When Au4Sr3BaSi4 [C2/m] is calculated with LDA, the formation energy is -0.68 eV per atom.

When AuSr8N4 [R-3m] is calculated with r2SCAN, the formation energy is -0.74 eV per atom.

When InCu6Pt [P-6m2] is calculated with PBEsol, the formation energy is -0.06 eV per atom.

When NiHfGe [Pnma] is calculated with MS-PBEl (remark: doubtful: it includes the strain energy of another functional's geometry), the formation energy is -0.80 eV per atom.

We ran RPA@r2SCAN on SnNiAg [F-43m] and found that its formation energy is 0.03 eV per atom.

When SnGa2Sc2O8 [C2/m] is calculated with MACE-MPA-0 (machine-learned potential), the formation energy is -2.52 eV per atom.

We ran PBEsol on SnHf5N8 [F-43m] and found that its formation energy is -1.41 eV per atom.

We ran HSE06 on PbSnCu4S4Se2 [Cm] (remark: doubtful: it includes the strain energy of another functional's geometry) and found that its formation energy is -0.34 eV per atom.

When PtPd2Yb [P4/mmm] is calculated with LDA+SOC, the formation energy is -0.74 eV per atom.

When PtSnTiTe6 [R3] is calculated with rev-vdW-DF2, the formation energy is -0.34 eV per atom.

We ran r2SCAN on SnMgCs2Te4 [I-42m] and found that its formation energy is -0.95 eV per atom.

When AgBaSeF [P4/nmm] is calculated with HSE06 (remark: doubtful: it includes the strain energy of another functional's geometry), the formation energy is -2.22 eV per atom.

We ran PBEsol on GaFe2La [P6_3/mmc] and found that its formation energy is -0.17 eV per atom.

We ran LDA on Ti2N2Se [P-3m1] (remark: doubtful: it includes the strain energy of another functional's geometry) and found that its formation energy is -1.61 eV per atom.

We ran HSE06 on CuAg2FrSe2 [C2/m] and found that its formation energy is -0.58 eV per atom.

When In2Ni3PtZr2 [P-4m2] is calculated with LAK (remark: doubtful: it includes the strain energy of another functional's geometry), the formation energy is -0.47 eV per atom.

When Pd3Al [Fm-3m] is calculated with HSE06 (remark: doubtful: it includes the strain energy of another functional's geometry), the formation energy is -0.75 eV per atom.

We ran LDA on Zn2BeSe2Te [P3m1] (remark: doubtful: it includes the strain energy of another functional's geometry) and found that its formation energy is -0.55 eV per atom.

We ran PET-MAD-S 1.6 (machine-learned potential) on PdBaP2 [Cmcm] and found that its formation energy is -0.89 eV per atom.

When RuAg [P4/mmm] is calculated with PET-OMat-S (machine-learned potential), the formation energy is 0.66 eV per atom.

When WCs2Cl4I2 [I4/mmm] is calculated with LDA, the formation energy is -1.42 eV per atom.

We ran rMS-RPBEl on ZrTi2Se5Te [P3m1] (remark: doubtful: it includes the strain energy of another functional's geometry) and found that its formation energy is -1.09 eV per atom.

We ran MS1 on ordered InAs0.75Sb0.25 [P-4m2] and found that its formation energy is -0.21 eV per atom.

When Ag2Au5Mn [I4/mmm] is calculated with SevenNet-0 (machine-learned potential), the formation energy is -0.05 eV per atom.

When Ga2PbTe4 [Cccm] is calculated with r2SCAN, the formation energy is -0.42 eV per atom.

When GeSc4STe6 [P-3m1] is calculated with r2SCAN+rVV10, the formation energy is -1.24 eV per atom.

We ran MACE-MPA-0+D3(BJ) (machine-learned potential) on C16H8Br2N2O2 [P21/c] and found that its formation energy is -0.21 eV per atom.

We ran rVV10 on VNb3Te8 [P-6m2] and found that its formation energy is -0.34 eV per atom.

We ran PBEsol on Rh3Mn2Mg [P4/mmm] and found that its formation energy is -0.21 eV per atom.

We ran PBEsol on MoNb2Ta3C6 [P3m1] and found that its formation energy is -0.53 eV per atom.

When YPd2Al3 [P6/mmm] is calculated with PBEsol+D3(BJ)-ATM, the formation energy is -0.87 eV per atom.

We ran vdW-DF-C09 on Pd5Ag2Te [I4mm] and found that its formation energy is -0.12 eV per atom.